compound, space group, functional, remark, net magnetic moment [μB per atom]
In2TeSe2, Cm, PBE, -, 0.00
trigonal La2GeBr2, "P-3m1, no. 164", r2SCAN+D4, -, 0.00
tetragonal Li2PbSnS4, "I-42m, no. 121", r2SCAN, -, 0.00
hexagonal Ni3Pd3Ge2As, "P-62m, no. 189", r2SCAN, -, 0.00
orthorhombic SrCaPd2H4, "Pmma, no. 51", r2SCAN, -, 0.00
rhombohedral ZnHf2N3, "R3m, no. 160", r2SCAN, -, 0.00
tetragonal K2CoH5, "P4/mmm, no. 123", r2SCAN, -, 0.00
NaCl-type SnS, -, r2SCAN+rVV10, -, 0.00
YInSb2O8, P2/c, HSE06, -, 0.00
tetragonal Sc2TcH2, "I4/mmm, no. 139", PBE, -, 0.00
Rb2HfSe3, R-3, r2SCAN+rVV10, -, 0.00
hexagonal ThIr3B2, "P6/mmm, no. 191", r2SCAN, -, 0.03
antiperovskite Rb3AuO, "Pm-3m, no. 221", r2SCAN, -, 0.00
TlCrGeS4, Pm, r2SCAN, -, 0.00
Ba2CuP2, C2/m, r2SCAN+rVV10, -, 0.00
CaTa3H6, P-4m2, r2SCAN, -, 0.00
rhombohedral HfSeS, "R3m, no. 160", HSE06+D3, -, 0.00
ZrSb, P63/mmc, r2SCAN+rVV10, -, 0.00
hexagonal KAs4O6Br, "P6/mmm, no. 191", r2SCAN+rVV10, -, 0.00
tetragonal Rb2HfBr6, "I4/m, no. 87", r2SCAN+rVV10, -, 0.00
tetragonal CsPb2Br5, I4/mcm, HSE06+D3, -, 0.00
hexagonal BaNiP, "P-6m2, no. 187", r2SCAN, the magnetic order is undecided, 0.00
Rb3Li3As2, R-3m, r2SCAN+rVV10, -, 0.00
Ruddlesden-Popper Sr2HfO4, I4/mmm, HSE06, -, 0.00